DFT results

DLPNO-CCSD(T)/CBS//B3LYP-D4 plus ωB97M-V/SMD solvation run on HF-facilitated reaction of water with Si(OH)F2-F that breaks the Si–F bond in aqueous solution, 3 additional explicit H₂O, etchant at 1 mol L⁻¹, associative reaction path (remark: this method missed its lab check; in ωB97M-V/SMD it lies below a neighboring minimum, so is no barrier from that side) finished: Gibbs energy of the first transition state relative to the separated reactants (Si-O forms, 25 °C) = 38.7 kJ/mol, Gibbs energy of the second transition state relative to the separated reactants (H transfer, 25 °C) = 20.5 kJ/mol
ωB97M-V/C-PCM//B3LYP-D4 run on water attack on a Si(OH)3-CH(SiH3)2 cluster representing SiC or SiCO with Si–C bond rupture in aqueous medium, associative reaction in pure water with 3 more waters included explicitly (remark: this method missed its lab check; in ωB97M-V/SMD it lies below a neighboring minimum, so is no barrier from that side) finished: Gibbs energy of the first transition state relative to the separated reactants (Si-O forms and 2 H transfers, 25 °C) = 107.2 kJ/mol
PBE0-D3(BJ)/SMD//B3LYP-D4 run on aqueous reaction in which the HO2⁻ anion oxidizes the germanium–silicon bond of the SiGe model cluster GeF3-SiH3, reactants plus 3 explicit H2O, etchant conc. 1 M, multistep oxidative route (remark: this method missed its lab check; no saddle was found, so a constrained structure stands in for it; in ωB97M-V/SMD it lies below a neighboring minimum, so is no barrier from that side) finished: Gibbs energy of the first transition state relative to the separated reactants (Si-O forms and Ge-Si breaks, 25 °C) = 12.5 kJ/mol
ωB97M-V/SMD//B3LYP-D4 run on oxidation of the Si–H bond in SiHF2-H by HO2⁻ in water, reactants plus 3 explicit H2O, etchant conc. 1 M, multistep oxidative route (remark: this method missed its lab check; no saddle was found, so a constrained structure stands in for it) finished: Gibbs energy of the first transition state relative to the separated reactants (Si-O forms and H transfer, 25 °C) = 20.4 kJ/mol
ωB97M-V/C-PCM//B3LYP-D4 run on aqueous cleavage of the Si-O bond of SiF3-OSO2OH (a cluster model of SiO2 in sulfuric acid) by OH⁻, 3 additional explicit H₂O, etchant at 1 mol L⁻¹, associative reaction path (remark: this method missed its lab check; no saddle was found, so a constrained structure stands in for it; in ωB97M-V/SMD it lies below a neighboring minimum, so is no barrier from that side) finished: Gibbs energy of the first transition state relative to the separated reactants (Si-O forms, 25 °C) = -140.0 kJ/mol
PBE0-D3(BJ)/SMD//B3LYP-D4 run on reaction of H3PO4 with Ga(OH)2(H2O)–AsH2 (model compound for GaAs) that cleaves the Ga–As linkage in aqueous solution, 1 further explicit water, etchant at 1 mol/L, a path on which the metal first binds the new group (remark: this method missed its lab check; includes the metal's uptake of water; the metal may hold too few waters) finished: Gibbs energy of the first transition state relative to the separated reactants (Ga-O forms, 25 °C) = 5.0 kJ/mol, Gibbs energy of the first intermediate relative to the separated reactants (with the bond whole and a new group other than water on the metal, 25 °C) = -46.6 kJ/mol, Gibbs energy of the second transition state relative to the separated reactants (2 H transfers, 25 °C) = 9.8 kJ/mol, Gibbs energy of the second intermediate relative to the separated reactants (with the bond whole and a new group other than water on the metal, 25 °C) = -10.2 kJ/mol, Gibbs energy of the product complex relative to the separated reactants (25 °C) = -24.8 kJ/mol
ωB97M-V/SMD//B3LYP-D4 run on oxidation of the Ge–Ge bond in the Ge model cluster GeH(OH)2-GeH3 by aqueous H2O2, reactants plus 3 explicit H2O, etchant conc. 1 M, multistep oxidative route (remark: this method missed its lab check; in ωB97M-V/SMD it lies below a neighboring minimum, so is no barrier from that side) finished: Gibbs energy of the first transition state relative to the separated reactants (Ge-O forms and 2 H transfers, 25 °C) = 85.8 kJ/mol
r2SCAN-D4/SMD//B3LYP-D4 run on wet-etch step in which HF and H3O⁺ in water jointly break the Ti-O bond of the TiO2 cluster model Ti(OH)2F-OTi(OH)3, 3 extra explicit H2O, [preassociated etchant] = 1 M, via initial coordination of the entering group to the metal (remark: this method missed its lab check; the vibrations don't confirm a saddle; includes the metal's uptake of water; the metal may hold too few waters; forms with a further bridge, which can be much lower, were left out) finished: Gibbs energy of the first transition state relative to the separated reactants (Ti-F forms and 2 H transfers, 25 °C) = 25.1 kJ/mol
ωB97M-V/C-PCM//B3LYP-D4 run on the aqueous cleavage of the Si-O bond of Si(OH)2F-OSi(OH)3 (a cluster model of SiO2) by HCl, 3 further explicit waters, etchant at 1 mol/L, its parts already together, associative path (remark: this method missed its lab check; in ωB97M-V/SMD it lies below a neighboring minimum, so is no barrier from that side) finished: Gibbs energy of the first transition state relative to the separated reactants (Si-Cl forms and H transfer, 25 °C) = 73.4 kJ/mol
LC-ωPBE-D3(BJ)/SMD//B3LYP-D4 run on breaking of the germanium–silicon bond of Ge(OSiH3)(SiH3)2-SiH3, a cluster mimicking SiGe covered by its native oxide, by the OH⁻ ion in water, 3 additional explicit H₂O, etchant at 1 mol L⁻¹, associative reaction path (remark: this method missed its lab check; in ωB97M-V/SMD it lies below a neighboring minimum, so is no barrier from that side) finished: Gibbs energy of the first transition state relative to the separated reactants (Ge-O forms and H transfer, 25 °C) = 32.0 kJ/mol
ωB97M-V/SMD//B3LYP-D4 run on the aqueous oxidation of the Si-Ge bond of SiH2F-GeH3 (a cluster model of SiGe) by HO2⁻, 3 further explicit waters, etchant at 1 mol/L, multistep oxidation (remark: this method missed its lab check; no saddle was found, so a constrained structure stands in for it; in ωB97M-V/SMD it lies below a neighboring minimum, so is no barrier from that side) finished: Gibbs energy of the first transition state relative to the separated reactants (Si-O forms, 25 °C) = 14.9 kJ/mol
r2SCAN-D4/SMD//B3LYP-D4 run on acid hydrolysis of the Si–O bond in the SiO2 cluster model SiF3-OSiF3 by aqueous H3O⁺, 3 additional explicit H₂O, etchant at 1 mol L⁻¹, associative reaction path (remark: this method missed its lab check; the vibrations don't confirm a saddle; probably too high, as the hydronium must stay beside the bond) finished: Gibbs energy of the first transition state relative to the separated reactants (Si-O forms and H transfer, 25 °C) = 49.2 kJ/mol
DLPNO-CCSD(T)/CBS//B3LYP-D4 plus ωB97M-V/SMD solvation run on cleavage of the Ge-H bond in GeF3-H by aqueous F⁻, 3 additional explicit H₂O, etchant at 1 mol L⁻¹, associative reaction path (remark: this method missed its lab check; no saddle was found, so a constrained structure stands in for it) finished: Gibbs energy of the first transition state relative to the separated reactants (Ge-O forms and H transfer, 25 °C) = 56.4 kJ/mol
PBE0-D3(BJ)/SMD//B3LYP-D4 run on aqueous SiF3-SnH3 + F⁻ reaction (Si–Sn cleavage, SiGeSn cluster model), 3 additional explicit H₂O, etchant at 1 mol L⁻¹, associative reaction path (remark: this method missed its lab check; no saddle was found, so a constrained structure stands in for it) finished: Gibbs energy of the first transition state relative to the separated reactants (Si-F forms, 25 °C) = 31.6 kJ/mol
LC-ωPBE-D3(BJ)/SMD//B3LYP-D4 run on cleavage of the Si-H bond in Si(OH)F2-H by aqueous F⁻, 3 additional explicit H₂O, etchant at 1 mol L⁻¹, associative reaction path (remark: this method missed its lab check; no saddle was found, so a constrained structure stands in for it) finished: Gibbs energy of the first transition state relative to the separated reactants (Si-F forms, 25 °C) = 24.3 kJ/mol
PBE0-D3(BJ)/SMD//B3LYP-D4 run on reaction of HF with Ti(OH)3–OTi(OH)3 (model compound for TiO2) that cleaves the Ti–O linkage in aqueous solution, with 3 extra explicit water molecules and 1 M etchant, route where the new group first attaches to the metal (remark: this method missed its lab check; in ωB97M-V/SMD it lies below a neighboring minimum, so is no barrier from that side; includes the metal's uptake of water; the metal may hold too few waters; forms with a further bridge, which can be much lower, were left out) finished: Gibbs energy of the first transition state relative to the separated reactants (Ti-F forms and H transfer, 25 °C) = 13.8 kJ/mol
r2SCAN-D4/SMD//B3LYP-D4 run on the aqueous oxidation of the Si-H bond of SiH-H on an edge of a ten-atom cage cut from silicon and capped with H, as on a (100) face (a cluster model of silicon) by H2O2, 3 further explicit waters, etchant at 1 mol/L, multistep oxidation (remark: this method missed its lab check; in ωB97M-V/SMD it lies below a neighboring minimum, so is no barrier from that side) finished: Gibbs energy of the first transition state relative to the separated reactants (Si-O forms and 2 H transfers, 25 °C) = 83.1 kJ/mol
PBE0-D3(BJ)/SMD//B3LYP-D4 run on wet-etch step in which HF and H3O⁺ in water jointly break the Si-O bond of the SiO2 cluster model SiF3-OSiF3, associative mechanism, 3 additional explicit waters, preformed etchant complex at 1 mol/L (remark: this method missed its lab check; in ωB97M-V/SMD it lies below a neighboring minimum, so is no barrier from that side) finished: Gibbs energy of the first transition state relative to the separated reactants (Si-F forms and H transfer, 25 °C) = 36.0 kJ/mol, Gibbs energy of the fourth transition state relative to the separated reactants (Si-O breaks, 25 °C) = 35.7 kJ/mol
ωB97M-V/SMD//B3LYP-D4 run on the aqueous cleavage of the Si-O bond of SiF3-OSi(OH)2F (a cluster model of SiO2) by OH⁻, 3 further explicit waters, etchant at 1 mol/L, associative path (remark: this method missed its lab check; the vibrations don't confirm a saddle) finished: Gibbs energy of the first transition state relative to the separated reactants (Si-O forms, 25 °C) = -28.6 kJ/mol
ωB97M-V/SMD//B3LYP-D4 run on Si(OH)3–OSi(OH)F2 + H2O (aqueous Si–O cleavage, SiO2 cluster model), associative reaction in pure water with 3 more waters included explicitly (remark: this method missed its lab check; in ωB97M-V/SMD it lies below a neighboring minimum, so is no barrier from that side) finished: Gibbs energy of the first transition state relative to the separated reactants (Si-O forms and 2 H transfers, 25 °C) = 64.2 kJ/mol, Gibbs energy of the second transition state relative to the separated reactants (Si-O breaks and H transfer, 25 °C) = 67.4 kJ/mol
LC-ωPBE-D3(BJ)/SMD//B3LYP-D4 run on B-O bond cleavage in [BF2(OH)-OH]⁻ by HF in aqueous solution, extra explicit H2O: 3, etchant: 1 mol/L, mechanism: dissociative (remark: this method missed its lab check; no saddle was found, so a constrained structure stands in for it) finished: Gibbs energy of the first transition state relative to the separated reactants (B-O breaks, 25 °C) = 62.0 kJ/mol, Gibbs energy of the second transition state relative to the separated reactants (B-F forms, 25 °C) = 69.3 kJ/mol
r2SCAN-D4/SMD//B3LYP-D4 run on the aqueous oxidation of the Ge-Ge bond of Ge(GeH3)2F-GeH3 (a cluster model of germanium) by HO2⁻, 3 further explicit waters, etchant at 1 mol/L, multistep oxidation (remark: this method missed its lab check; no saddle was found, so a constrained structure stands in for it; in ωB97M-V/SMD it lies below a neighboring minimum, so is no barrier from that side) finished: Gibbs energy of the first transition state relative to the separated reactants (Ge-O forms, 25 °C) = 17.2 kJ/mol
ωB97M-V/C-PCM//B3LYP-D4 run on HF2⁻-induced splitting of Ge(GeH3)(SiH3)(OH)-SiH3 (SiGe model cluster) at its Ge–Si bond under aqueous conditions, 1 M etchant, +3 explicit H2O, direct reaction, no adduct formed (remark: this method missed its lab check; no saddle was found, so a constrained structure stands in for it) finished: Gibbs energy of the first transition state relative to the separated reactants (Ge-F forms and Ge-Si breaks, 25 °C) = 148.6 kJ/mol
ωB97M-V/SMD//B3LYP-D4 run on Si(GeH3)(OH)2–GeH3 + H2O (aqueous Si–Ge cleavage, SiGe cluster model), associative reaction in pure water with 3 more waters included explicitly (remark: this method missed its lab check; in ωB97M-V/SMD it lies below a neighboring minimum, so is no barrier from that side) finished: Gibbs energy of the first transition state relative to the separated reactants (Si-O forms and H transfer, 25 °C) = 70.6 kJ/mol, Gibbs energy of the third transition state relative to the separated reactants (H transfer, 25 °C) = 45.0 kJ/mol
LC-ωPBE-D3(BJ)/SMD//B3LYP-D4 run on aqueous cleavage of the Si-O bond of SiF2-O in the ring SiF2O(SiH2O)3 (a cluster model of SiO2) by F⁻, 3 additional explicit H₂O, etchant at 1 mol L⁻¹, associative reaction path (remark: this method missed its lab check; in ωB97M-V/SMD it lies below a neighboring minimum, so is no barrier from that side) finished: Gibbs energy of the first transition state relative to the separated reactants (Si-F forms, 25 °C) = 23.0 kJ/mol
LC-ωPBE-D3(BJ)/SMD//B3LYP-D4 run on aqueous oxidation of the Si-Si bond of Si(SiH3)(OH)2-SiH3 (a cluster model of silicon) by H2O2 with F⁻, multi-step oxidation pathway, 3 extra explicit waters, 1 mol L⁻¹ pre-associated etchant (remark: this method missed its lab check; in ωB97M-V/SMD it lies below a neighboring minimum, so is no barrier from that side) finished: Gibbs energy of the first transition state relative to the separated reactants (Si-O forms and H transfer, 25 °C) = 55.7 kJ/mol
LC-ωPBE-D3(BJ)/SMD//B3LYP-D4 run on aqueous-phase Si–F bond cleavage by H2O in a SiH(SiH3)2–F cluster representing silicon after halogen etching, associative reaction in pure water with 3 more waters included explicitly (remark: this method missed its lab check; in ωB97M-V/SMD it lies below a neighboring minimum, so is no barrier from that side) finished: Gibbs energy of the first transition state relative to the separated reactants (Si-O forms and 2 H transfers, 25 °C) = 57.9 kJ/mol, Gibbs energy of the second transition state relative to the separated reactants (Si-F breaks and 2 H transfers, 25 °C) = 62.2 kJ/mol
ωB97M-V/SMD//B3LYP-D4 run on wet-etch reaction in which aqueous OH⁻ breaks the Ge-Ge bond of germanium modeled as a Ge(GeH3)F2-GeH3 cluster, 3 additional explicit H₂O, etchant at 1 mol L⁻¹, associative reaction path (remark: this method missed its lab check; no saddle was found, so a constrained structure stands in for it; in ωB97M-V/SMD it lies below a neighboring minimum, so is no barrier from that side) finished: Gibbs energy of the first transition state relative to the separated reactants (Ge-O forms, 25 °C) = 27.4 kJ/mol
r2SCAN-D4/SMD//B3LYP-D4 run on aqueous etch step in which water breaks the Si-H bond of SiGe (modeled as the cluster Si(GeH3)2(OH)-H), associative reaction in pure water with 3 more waters included explicitly (remark: this method missed its lab check; in ωB97M-V/SMD it lies below a neighboring minimum, so is no barrier from that side) finished: Gibbs energy of the first transition state relative to the separated reactants (Si-O forms and 2 H transfers, 25 °C) = 68.0 kJ/mol
ωB97M-V/SMD//B3LYP-D4 run on the aqueous cleavage of the Nb-O bond of NbO(OH)2-ONbO(OH)2 (a cluster model of Nb2O5) by HF2⁻, 3 further explicit waters, etchant at 1 mol/L, a path on which the metal first binds the new group (remark: this method missed its lab check; in ωB97M-V/SMD it lies below a neighboring minimum, so is no barrier from that side; includes the metal's uptake of water; the metal may hold too few waters; forms with a further bridge, which can be much lower, were left out) finished: Gibbs energy of the first transition state relative to the separated reactants (Nb-F forms and H transfer, 25 °C) = -12.8 kJ/mol
PBE0-D3(BJ)/SMD//B3LYP-D4 run on the aqueous cleavage of the Si-O bond of Si-OH at a corner of the cage Si4O6, whose other corners bear H (a cluster model of SiO2) by H3PO4, 3 further explicit waters, etchant at 1 mol/L, associative path (remark: this method missed its lab check; in ωB97M-V/SMD it lies below a neighboring minimum, so is no barrier from that side) finished: Gibbs energy of the first transition state relative to the separated reactants (Si-O forms, 25 °C) = 35.9 kJ/mol
LC-ωPBE-D3(BJ)/SMD//B3LYP-D4 run on aqueous Si-O bond rupture in the SiF3-OSi(NH2)3 cluster model of Si oxynitride with OH⁻ as the etching species, 3 additional explicit H₂O, etchant at 1 mol L⁻¹, associative reaction path (remark: this method missed its lab check; no saddle was found, so a constrained structure stands in for it) finished: Gibbs energy of the first transition state relative to the separated reactants (Si-O forms, 25 °C) = 44.4 kJ/mol